Computed values

BaFe2Se4 in I4/m; r2SCAN and HSE06 (remark: has imaginary modes); clamped-ion dielectric permittivity ε(∞): 7.42; index of refraction (n): 2.72; birefringence: 0.427; normal-incidence reflectivity from ε∞: 0.214; clamped-ion polarisability: 29.7 Å³ per formula unit; highest LO frequency of the IR-active modes: 300 cm^-1
2H-molybdenum sulfoselenide; HSE06; clamped-ion dielectric permittivity ε(∞): 12.0; index of refraction (n): 3.47; birefringence: 1.430; normal-incidence reflectivity from ε∞: 0.305; clamped-ion polarisability: 10.9 Å³ per formula unit
beta-V2O5 in P21/m; r2SCAN and r2SCAN+rVV10; clamped-ion dielectric permittivity ε(∞): 6.11; lattice contribution to the permittivity ε_latt: 22.8; index of refraction (n): 2.47; birefringence: 0.634; normal-incidence reflectivity from ε∞: 0.180; clamped-ion polarisability: 11.7 Å³ per formula unit [expt.: V2O5 (Pmmn): electronic permittivity 4, refractive index 2.42]
LiErW2O8 in P2/c; HSE06; clamped-ion dielectric permittivity ε(∞): 3.89; index of refraction (n): 1.97; birefringence: 0.077; normal-incidence reflectivity from ε∞: 0.107; clamped-ion polarisability: 16.8 Å³ per formula unit
BaSn2IF5 in Pmma; HSE06; clamped-ion dielectric permittivity ε(∞): 3.87; index of refraction (n): 1.97; birefringence: 0.229; normal-incidence reflectivity from ε∞: 0.106; clamped-ion polarisability: 21.6 Å³ per formula unit
TaWO5 in C2/c; HSE06; clamped-ion dielectric permittivity ε(∞): 5.50; index of refraction (n): 2.35; birefringence: 0.331; normal-incidence reflectivity from ε∞: 0.162; clamped-ion polarisability: 12.2 Å³ per formula unit
BaMg2(AsO4)2 in R-3; r²SCAN; clamped-ion dielectric permittivity ε(∞): 2.99; lattice contribution to the permittivity ε_latt: 7.19; index of refraction (n): 1.73; birefringence: 0.016; normal-incidence reflectivity from ε∞: 0.071; clamped-ion polarisability: 16.1 Å³ per formula unit
W2MoTe6 in P3m1; r2SCAN and r2SCAN+rVV10; clamped-ion dielectric permittivity ε(∞): 13.8; lattice contribution to the permittivity ε_latt: 0.78; index of refraction (n): 3.72; birefringence: 1.558; normal-incidence reflectivity from ε∞: 0.332; clamped-ion polarisability: 46.3 Å³ per formula unit
Pd2GeO6 in C2/m; r2SCAN and r2SCAN+rVV10; clamped-ion dielectric permittivity ε(∞): 6.88; lattice contribution to the permittivity ε_latt: 4.35; index of refraction (n): 2.62; birefringence: 1.083; normal-incidence reflectivity from ε∞: 0.201; clamped-ion polarisability: 15.9 Å³ per formula unit
Bi3SbTe6 in R-3m; r2SCAN and r2SCAN+rVV10; clamped-ion dielectric permittivity ε(∞): 26.6; lattice contribution to the permittivity ε_latt: 62.0; index of refraction (n): 5.16; birefringence: 1.107; normal-incidence reflectivity from ε∞: 0.456; clamped-ion polarisability: 73.8 Å³ per formula unit
Al2SiO4F2 in Pnma; r²SCAN; clamped-ion dielectric permittivity ε(∞): 2.58; lattice contribution to the permittivity ε_latt: 3.92; index of refraction (n): 1.61; birefringence: 0.010; normal-incidence reflectivity from ε∞: 0.054; clamped-ion polarisability: 7.08 Å³ per formula unit [expt.: refractive index 1.62 (topaz, at 589 nm, colorless gem), size of the birefringence 0.01 (topaz, at 589 nm)]
C14H10MnN6Ni in C2/m; HSE06; clamped-ion dielectric permittivity ε(∞): 2.72; index of refraction (n): 1.65; birefringence: 0.131; normal-incidence reflectivity from ε∞: 0.060; clamped-ion polarisability: 32.3 Å³ per formula unit